When monoclinic CaBeSi$_{2}$O$_{6}$ in No. 15 is calculated with r2SCAN shifted to the HSE06 gap, the onset of direct absorption at 1 per μm is 7.47 eV, the computed onset above band gap is 0.64 eV, the onset of direct absorption at 10 per μm is 8.67 eV, the direct absorption at 589 nm is 0.00 per μm and the efficiency of an ideal solar cell 0.5 μm thick by direct absorption is 0.0 %.
We ran r2SCAN on orthorhombic ScCuSn$_{2}$ in No. 63 and found that its field gradient Vzz (Sc) is 1.27 ×10²¹ V/m², its field gradient's asymmetry (Sc) is 0.47, its quadrupole coupling size (Sc) is 6.77 MHz, its highest NQR line (Sc) is 1.42 MHz, its field gradient Vzz (Cu) is 1.81 ×10²¹ V/m² and its field gradient's asymmetry (Cu) is 0.01.
In experiments on AlN (2H, P63mc), the density is 3.26 g/cm³. In experiments on AlN (P63mc), the cohesive energy is 266 kcal/mol (atomization energy per formula unit). We ran r2SCAN on tetragonal AlN in No. 136 and found that its energy above hull is 33 meV/atom, its cohesive energy is 5.79 eV/atom and its density is 3.14 g/cm³.
When ThHfCo2H6 in R-3m is calculated with r2SCAN, the volume is 9.2 Å³/atom.
We ran r2SCAN on trigonal YbAl$_{2}$Si$_{2}$O$_{8}$ in No. 165 and found that its permittivity at 633 nm (ε1) is 2.9 and its permittivity at 633 nm (ε2) is 0.05.
When monoclinic Na$_{3}$Li$_{2}$ReO$_{6}$ in No. 12 is calculated with r2SCAN, the mean electron effective mass is 2.30 m_e.
We ran r2SCAN on NbRhPdCu in I-4m2 and found that its shear modulus is 81.8 GPa, its Young's modulus is 218 GPa, its Poisson ratio is 0.34, its density is 10.6 g/cm³, its hydrostatic bulk modulus is 221 GPa and its universal anisotropy index is 1.1.
We ran r2SCAN on hexagonal LaPdPb in No. 189 and found that its interband ε2 (0.5 eV) is 22, its interband ε2 (0.75 eV) is 41, its interband ε2 (1 eV) is 39, its interband ε2 (1.25 eV) is 34, its interband ε2 (1.5 eV) is 30 and its interband ε2 (2 eV) is 20.
When La2In5Ge in Pbam is calculated with r2SCAN, the interband ε2 (3 eV) is 8.2 and the interband ε2 (5 eV) is 7.1.
When trigonal InGeO$_{3}$ in No. 162 is calculated with r2SCAN, the mean electron effective mass is 0.26 m_e.
When hexagonal Sc$_{6}$IrP$_{2}$ in No. 189 is calculated with r2SCAN, the volume is 19.4 Å³/atom.
When Na2UO2Cl4 in C2/m is calculated with r2SCAN+rVV10, the energy above hull is 57 meV/atom, the cohesive energy is 4.50 eV/atom, the density is 2.94 g/cm³ and the formation energy with spin-orbit coupling is -2.378 eV/atom.
When tetragonal CaMgRhGe$_{2}$ in No. 119 is calculated with r2SCAN, the mean interband ε2 from 800 to 2500 nm is 28.
We ran r2SCAN on monoclinic Mg$_{3}$Pt$_{2}$ in No. 12 and found that its states at Fermi level with spin-orbit coupling is 0.31 per eV per atom and its cohesive energy with spin-orbit coupling is 3.82 eV/atom.
We ran r2SCAN shifted to the HSE06 gap on tetragonal GdDyCu$_{2}$O$_{2}$Se$_{2}$ in No. 99 (remark: 4f levels left out) and found that its computed onset above band gap is 0.05 eV, its onset of direct absorption at 10 per μm is 3.10 eV, its direct absorption at 589 nm is 0.00 per μm and its efficiency of an ideal solar cell 0.5 μm thick by direct absorption is 12.4 %.
We ran r2SCAN on tetragonal HfPdAg in No. 129 and found that its mean Bader basin volume (Hf) is 13.6 Å³, its mean Bader basin volume (Pd) is 19.6 Å³ and its mean Bader basin volume (Ag) is 19.7 Å³.